Task: estimate the r2SCAN+rVV10 result for W2Sn2Te3S5 (space group #1).
Answer: energy of formation -0.24 eV/atom

Task: estimate the r2SCAN+D4 result for ordered Hg0.6Zn0.4Te (space group #44) (remark: doubtful: it includes the strain energy of another functional's geometry).
Answer: energy of formation -0.32 eV/atom

Q: What does TPSS give for zircon-type lutetium orthovanadate (space group #141)?
A: The energy of formation is -3.00 eV/atom.

Task: estimate the OFR2 result for Zr2MoRh (space group #225) (remark: doubtful: it includes the strain energy of another functional's geometry).
Answer: energy of formation -0.43 eV/atom

Q: What does PET-OMat-S (machine-learned potential) give for Pd2Ag7 (space group #162)?
A: The energy of formation is -0.05 eV/atom.

Task: estimate the GGA-PBEsol result for TaTi2Si3 (space group #10).
Answer: energy of formation -0.51 eV/atom

Task: estimate the vdW-DF-cx result for AgCuNiSn (space group #40) (remark: doubtful: it includes the strain energy of another functional's geometry).
Answer: energy of formation -0.04 eV/atom

Task: estimate the GGA-PBEsol result for GaAl3As2Sb2 (space group #156).
Answer: energy of formation -0.21 eV/atom

Task: estimate the r2SCAN meta-GGA result for Hf3Ti2TaN6 (space group #12).
Answer: energy of formation -1.75 eV/atom

Q: What does MACE-MPA-0 (machine-learned potential) give for Zr2Fe8SiGe3 (space group #38)?
A: The energy of formation is -0.34 eV/atom.

Q: What does HSE06 hybrid DFT give for ordered TiIn0.5Al0.5 (space group #123) (remark: doubtful: it includes the strain energy of another functional's geometry)?
A: The energy of formation is -0.35 eV/atom.

Task: estimate the SevenNet-0 (machine-learned potential) result for Sc3AlGe2Se2 (space group #139).
Answer: energy of formation -0.97 eV/atom

Task: estimate the r2SCAN meta-GGA result for V2AuS4 (space group #44).
Answer: energy of formation -0.90 eV/atom

Task: estimate the rVV10 result for Hf2Pt3S7Se3 (space group #8).
Answer: energy of formation -0.81 eV/atom

Task: estimate the r2SCAN meta-GGA result for SrPd2GaSn (space group P4/nmm).
Answer: energy of formation -0.74 eV/atom

Q: What does r2SCAN meta-GGA give for TaTi3Rh4Cu16 (space group #215)?
A: The energy of formation is -0.18 eV/atom.

Task: estimate the r2SCAN meta-GGA result for LaInO3 (space group Imma).
Answer: energy of formation -2.82 eV/atom

Task: estimate the rev-vdW-DF2 result for Zr4NiPd3Bi4 (space group Fmm2).
Answer: energy of formation -0.44 eV/atom

Q: What does r2SCAN meta-GGA give for Mg3CdSc6Ag2 (space group I4mm)?
A: The energy of formation is -0.18 eV/atom.

Q: What does MACE-MPA-0 (machine-learned potential) give for NaLiH6Si4O12 (space group #9)?
A: The energy of formation is -2.21 eV/atom.

Q: What does SevenNet-0 (machine-learned potential) give for CaIrAl5Ga (space group #99)?
A: The energy of formation is -0.50 eV/atom.

Task: estimate the r2SCAN meta-GGA result for cubic perovskite barium ruthenate.
Answer: energy of formation -2.06 eV/atom

Q: What does r2SCAN meta-GGA give for Sr2CuSi2O7 (space group P-421m)?
A: The energy of formation is -2.82 eV/atom.

Q: What does optB88-vdW give for HfZr3Se4Te4 (space group #8)?
A: The energy of formation is -1.22 eV/atom.